We ran r2SCAN on ordered Cd0.5Hg0.5S0.5Se0.25Te0.25 [Amm2, No. 38] and found that its a is 4.350 Å, its b lattice parameter is 8.708 Å, its cell parameter along the c axis is 12.23 Å, its volumetric mass density is 6.431 g/cm3 and its average nearest-neighbour interatomic distance is 2.619 Å.